DFT results

At the rVV10 level, TaTe5 (Cmcm) shows a density of states within about 0.4 eV of the Fermi level of 0.524 states/eV per atom.
According to LDA, Ca substituting for Mg in SrMg2Rh2 (I4/mmm) (25% Ca) has a density of states within about 0.4 eV of the Fermi level of 0.553 states/eV per atom.
According to r²SCAN, Ta$_{16}$V$_2$N$_9$ (Cm) (distant dopant pair) has a density of states within about 0.4 eV of the Fermi level of 0.392 states/eV per atom and an interaction energy of the pair (negative for attraction) of -0.044 eV.
According to r2SCAN+D3(BJ), a Ru-for-In substitution in phi-AgIn$_2$ (I4/mcm) (25% Ru-doped) has a density of states within about 0.4 eV of the Fermi level of 0.507 states/eV per atom.
According to HSE06, Zr4PdAu (P4/mmm) has a density of states within about 0.4 eV of the Fermi level of 0.484 states/eV per atom.
At the r2SCAN+SOC level, TiNb$_4$Ge$_3$ (I4/mcm) shows a density of states within about 0.4 eV of the Fermi level of 0.597 states/eV per atom.
At the r²SCAN level, a N-for-C substitution in orthorhombic Mo$_2$C (1/8 substitution) shows a density of states within about 0.4 eV of the Fermi level of 0.570 states/eV per atom.
At the PBEsol level, La$_2$Y$_4$Li$_5$Ag (I4/mmm) shows a density of states within about 0.4 eV of the Fermi level of 1.193 states/eV per atom and an energy of mixing from LaY2Ag3 and LaY2Li3 in the P4/mmm structure of -16.72 meV/atom.
At the r²SCAN level, a Lu-for-Y substitution in Y$_2$FePt$_3$Si$_4$ (C222) (1/6 substitution) shows a density of states within about 0.4 eV of the Fermi level of 0.374 states/eV per atom.
At the vdW-DF-C09 level, a neutral Se vacancy (site 3 of 3) in Nb2SSe3 (P-6m2) (36-atom cell) shows a density of states within about 0.4 eV of the Fermi level of 0.732 states/eV per atom.
At the LDA level, a neutral Si-on-Ge antisite (site 4 of 4) in SnSiGe2 (P3m1) (32-atom cell) shows a density of states within about 0.4 eV of the Fermi level of 0.148 states/eV per atom.
At the HSE06 level, a Ga-for-Sn substitution (site 2 of 4) in Sn$_4$GeSi$_7$ (P1) (1/12 substitution) shows a density of states within about 0.4 eV of the Fermi level of 0.045 states/eV per atom.
At the vdW-DF2 level, a Ti-for-Ca substitution in CaMgY$_2$Au$_4$ (R$\bar{3}$m) (1/4 substitution) shows a density of states within about 0.4 eV of the Fermi level of 0.627 states/eV per atom.
According to PBEsol, Ga substituting for Co in Nb2Fe3Co (R-3m) (1 in 4) has a density of states within about 0.4 eV of the Fermi level of 1.242 states/eV per atom, a spin polarisation near the Fermi level of 2.50 %, a net spin moment of the cell of 11.62 μB and a largest spin moment on one atom of 1.234 μB.
According to PBEsol, V substituting for Nb (16-fold site) in Be3Nb (R-3m) (1 in 12) has a density of states within about 0.4 eV of the Fermi level of 0.339 states/eV per atom.
At the LDA level, V$_8$Au$_2$AlSiB$_4$ (Imm2) shows a density of states within about 0.4 eV of the Fermi level of 0.557 states/eV per atom.